Calculated properties

La$_{8}$GeTe$_{4}$S$_{3}$ [R$\bar{3}$m, rhombohedral], V$_\text{Te}^{0}$ (site 1 of 2), 32-atom simulation cell by r2SCAN -> average outward breathing displacement of the defect's nearest neighbours -0.061 angstrom, max. displacement of host atoms 0.091 angstrom
AlSc$_{2}$Y [P4/mmm, tetragonal], V$_\text{Al}^{0}$, 32-atom simulation cell by r2SCAN -> average outward breathing displacement of the defect's nearest neighbours 0.075 angstrom, max. displacement of host atoms 0.150 angstrom
CuSn2SeS3 [R-3m], neutral Sn-on-S antisite, 28-atom cell by r2SCAN (remark: doubtful: a label or description may not fit the structure that was computed) -> average outward breathing displacement of the defect's nearest neighbours 0.430 angstrom
Ir$_{2}$Y$_{5}$Sb [Fmmm, orthorhombic], V$_\text{Sb}^{0}$, 32-atom simulation cell by r2SCAN -> average outward breathing displacement of the defect's nearest neighbours 0.030 angstrom, max. displacement of host atoms 0.073 angstrom
GaFeMnCr [F$\bar{4}$3m, cubic], V$_\text{Cr}^{0}$, 32-atom simulation cell by PBEsol (remark: doubtful) -> average outward breathing displacement of the defect's nearest neighbours -0.009 angstrom, max. displacement of host atoms 0.046 angstrom
SrYGa [P4/nmm], neutral Y vacancy, 24-atom cell by r2SCAN -> average outward breathing displacement of the defect's nearest neighbours 0.104 angstrom, max. displacement of host atoms 0.201 angstrom
RhCo4Ga5 [P4/mmm], neutral Rh vacancy, 40-atom cell by r2SCAN -> average outward breathing displacement of the defect's nearest neighbours -0.026 angstrom, max. displacement of host atoms 0.054 angstrom
Pd$_{9}$V$_{2}$Mg [P4/mmm, tetragonal], Pd$_\text{V}^{0}$, 48-atom simulation cell by r2SCAN (remark: doubtful) -> average outward breathing displacement of the defect's nearest neighbours 0.043 angstrom, max. displacement of host atoms 0.052 angstrom